DFT results

* tetragonal Co$_{2}$CuAl$_{2}$ (110) surface (No. 139), 8.0 Å slab: rMS-RPBEl vacuum work function 4.5 eV